Calculated properties

[LAK] orthorhombic Sc4Pd3AuAg4 (No. 44) (remark: doubtful: it includes the strain energy of another functional's geometry): ΔH_mix relative to ScAuAg (I4mm) and ScPdAg (I4mm) = -1.870 meV per atom